Computed values

Formula & Symmetry & System & Method & Remark & Result \\
\hline
clean Ge(100)-p(2×2) with buckled dimers & - & reaction PCl3 → PCl2* + Cl*, 1.28 nm² cell & r2SCAN+rVV10 & - & length of the P-Ge bond created by the reaction, measured in the product 2.37 Å; length of the Cl-Ge bond created by the reaction, measured in the product 2.21 Å \\
gaseous Nb(OH) & - & name: hydroxoniobium & B2GP-PLYP-D3(BJ)//ωB97X-D3(BJ) & the triplet is spin-contaminated, so the true gap may differ much & electronic energy difference (triplet minus quintet) 0.41 eV \\
elementary step cyclo[C(CH$_{3}$)CH$_{2}$CH$_{2}$CHCHCH]* → cyclo[C(CH$_{3}$)CH$_{2}$CHCHCHCH]* + H* on the Mo(110) surface & - & - & RPBE//rev-vdW-DF2 & not checked against measurements & surface reaction energy ΔE, each adsorbate in its own cell -0.44 eV \\
isolated neutral O–Sn diatomic system & - & lowest electronic state found, spin-unrestricted & scalar-relativistic r2SCAN & - & total spin squared ⟨S²⟩ at an interatomic distance of 0.5 Å 2.01; total spin squared ⟨S²⟩ at an interatomic distance of 0.6 Å 2.01; total spin squared ⟨S²⟩ at an interatomic distance of 0.7 Å 2.01; total spin squared ⟨S²⟩ at an interatomic distance of 0.8 Å 2.01; total spin squared ⟨S²⟩ at an interatomic distance of 0.9 Å 2.01; total spin squared ⟨S²⟩ at an interatomic distance of 1 Å 2.00 \\
rhodium zinc boride Rh$_{8}$Zn$_{5}$B$_{4}$ & Cmmm, orthorhombic & r2SCAN structure, axes c < a < b & r2SCAN+SOC & - & ballistic conductance per unit area across the (001) plane 0.533 ×10¹⁵ S/m²; ballistic conductance per unit area across the (100) plane 0.367 ×10¹⁵ S/m²; ballistic conductance per unit area across the (010) plane 0.263 ×10¹⁵ S/m²; ballistic conductance per unit area across the (110) plane 0.349 ×10¹⁵ S/m²; ballistic conductance per unit area across the (101) plane 0.513 ×10¹⁵ S/m²; ballistic conductance per unit area across the (011) plane 0.527 ×10¹⁵ S/m² \\
180° domain wall on (010) in polar orthorhombic (Pca21) HfO$_{2}$ & - & with the tetragonal pattern reversed and the polar layers in register, which is locally Pbca, at -1% biaxial strain across the polar axis & r²SCAN & not checked against measurements & domain-wall energy -48.9 mJ/m²; DW motion barrier for a uniform one-step displacement of the whole wall, O confined to its cation tetrahedron 544.6 mJ/m²; polarization step across the wall, oxygen staying in its cation tetrahedron 110.9 μC/cm2 \\
substitutional C at one S site next to a vacant S site in the same S plane of freestanding single-layer 2H-MoS$_{2}$ & - & - & HSE06 & such sites, shapes and spins missed their lab check & net spin magnetic moment (q = +1) 1 μ_B; minimum C–Mo distance for defect charge +1 1.98 Å; Q$_{B}$(C) at q = +1 -0.88 e; net spin magnetic moment (q = 0) 0.0 μ_B; minimum C–Mo distance for defect charge 0 2.01 Å; Q$_{B}$(C) at q = 0 -0.88 e \\
Si(100) 2×1 with both atoms of every dimer bearing one Cl & - & etch step (*Ge)2SiCl2 + HCl(g) → (*Ge)SiCl3 + *GeH (HCl breaking the Si-Ge back bond; once the site has reacted with 1 Cl2; Ge in place of two of the site's Si neighbours), 1.18 nm² cell & r2SCAN+rVV10 & includes the strain of a crowded layer & Si-Cl separation at the saddle point (bond formed in the reaction) 2.26 Å; Ge-H separation at the saddle point (bond formed in the reaction) 1.75 Å; chlorine-hydrogen distance in the transition-state geometry, for the bond that breaks 1.50 Å; silicon-germanium distance in the transition-state geometry, for the bond that breaks 2.80 Å; minimum possible magnitude of the TS imaginary frequency 580 cm⁻¹ \\
interlayer of chlorine (8 atoms/nm²) sandwiched between Si-terminated (111) surfaces of fluorite-structure NiSi$_{2}$ & - & listed from the bottom up, close-packed rows parallel, the two leads aligned & PBEsol & the same calculation in r2SCAN missed its lab check; an idealized interface; a small or negative work is unsure & smallest work of separation among the possible fracture planes 0.04 J/m2 \\
process H$_{2}$O + GeH(GeH$_{3}$)$_{3}$ → H$_{2}$ + Ge(OH)(GeH$_{3}$)$_{3}$ in the aqueous phase & - & undissociated molecules at 1 mol/L in pure water, no explicit solvent & LC-ωPBE-D3(BJ)/SMD//B3LYP-D4 & checked against only a few measurements & ΔG$_{rxn}$ at 25 °C 13.9 kJ/mol \\
Si(CH3)2 adsorbed on Co(0001) & - & - & rev-vdW-DF2 & - & smallest bond length between Si of the adsorbate and Co of the surface 2.29 Å; C–H bond distance in the adsorbate 1.10 Å; C–Si bond distance in the adsorbate 1.90 Å \\
aqueous half-reaction [CuI(H2O)4]⁺ + e⁻ ⇌ [CuI(H2O)3] + H2O & - & - & PBE0-D3(BJ)/SMD//B3LYP-D4 with no outer waters and a literature proton hydration energy & the same calculation in ωB97M-V/SMD missed its lab check; the method's mean absolute error on like measurements is 0.38 V & standard reduction potential vs. SHE 0.67 V \\
gas-phase dissociative ionization e⁻ + Hf(OtBu)4 → Hf(OtBu)3⁺ + OtBu + 2 e⁻ & - & - & r2SCAN-D4//ωB97X-D3(BJ) & not checked against measurements & E$_{th}$ (thermochemical, 0 K) 10.63 eV \\
MoN(PF$_{3}$)$_{3}$ adsorbed on the Mo/N-terminated (001) surface of β-Mo$_{2}$N & - & - & rev-vdW-DF2 & the program warned about an electronic state & Mo–N bond distance in the adsorbate 2.23 Å \\
hydrolytic cleavage of the yttrium–oxygen bond of the Y$_{2}$O$_{3}$ model compound Y(OH)$_{2}$(H$_{2}$O)-OY(OH)$_{2}$(H$_{2}$O) by H2O in an aqueous medium & - & 3 further explicit waters, in pure water, hydrolysis & r2SCAN-D4/SMD//B3LYP-D4 & this method missed its lab check; rough, as its top isn't a saddle; the metal has fewer neighbors than in many solids, so may react far more easily than its film; the metal may hold too few waters; ωB97M-V's barriers on metals are below measured ones; forms with a further bridge, which can be much lower, were left out & largest free energy barrier at 25 °C measured from the reactants or any preceding minimum 33.2 kJ/mol; log10 of the Eyring rate constant per bond (s⁻¹) in pure water at 25 °C 7.0 \\
Cu(C$_{2}$H$_{3}$N$_{3}$)(H$_{2}$O)$_{5}$²⁺ (aq) & - & octahedral, doublet, ligand bound by 1 ring N, protonated at ring N; ligand, in any protonation state: 1,2,4-triazole & B3LYP-D4/C-PCM with no outer waters & - & Cu–N(ring) bond length 1.977 Å; minimum Cu–O(H2O) bond distance 2.018 Å; longest Cu–water bond distance 2.331 Å \\